DFT results

Q: What does PBE give for La4Hf3TiO14 (R-3m)?
A: The directional harmonic mean hole mass ⟨1/m_h*⟩⁻¹ is 0.715 mₑ.

Q: What does PBE+D3 give for a two-dimensional crystal of 1T-stannic sulfide (N = 5 layers)?
A: The directional harmonic mean hole mass ⟨1/m_h*⟩⁻¹ is 1.729 mₑ.

Task: estimate the LDA result for a two-dimensional crystal of beta-zirconium nitride bromide (N = 3 layers).
Answer: directional harmonic mean hole mass ⟨1/m_h*⟩⁻¹ 3.657 mₑ

Task: estimate the PBEsol result for Ag1 C2 Li1 Mg1 O6 (P1) (remark: doubtful).
Answer: directional harmonic mean hole mass ⟨1/m_h*⟩⁻¹ 3.534 mₑ

Q: What does PBEsol give for F6 Ge1 Na1 Tl1 (F-43m) (remark: doubtful)?
A: The directional harmonic mean hole mass ⟨1/m_h*⟩⁻¹ is 1.584 mₑ.

Q: What does LDA give for a two-dimensional crystal of Ge8 Se3 Te5?
A: The directional harmonic mean hole mass ⟨1/m_h*⟩⁻¹ is 0.120 mₑ and the alloy formation energy referenced to the corresponding GeTe and GeSe sheets is 9.329 meV/atom.

Q: What does mBJ give for Al1 In1 P1 Sb1 (Cm) (remark: doubtful)?
A: The directional harmonic mean hole mass ⟨1/m_h*⟩⁻¹ is 0.241 mₑ.

Q: What does PBE give for Al1 As5 Ga2 In2 (P1)?
A: The directional harmonic mean hole mass ⟨1/m_h*⟩⁻¹ is 0.081 mₑ.

Q: What does r2SCAN+D4 give for a two-dimensional crystal of Ga1 In3 Se4 (Pm) (N = 2 layers)?
A: The directional harmonic mean hole mass ⟨1/m_h*⟩⁻¹ is 2.400 mₑ.

Q: What does LDA give for a two-dimensional crystal of Pt1 S4 Se4 Sn2 Zr1?
A: The directional harmonic mean hole mass ⟨1/m_h*⟩⁻¹ is 0.430 mₑ.

Q: What does LDA give for a two-dimensional crystal of BN (boron nitride) (P-6m2) (1-layer)?
A: The directional harmonic mean hole mass ⟨1/m_h*⟩⁻¹ is 0.628 mₑ.

Task: estimate the PBE+D4 result for a two-dimensional crystal of Al1 Cl6 Ga1 (C2) (N = 2 layers).
Answer: directional harmonic mean hole mass ⟨1/m_h*⟩⁻¹ 2.143 mₑ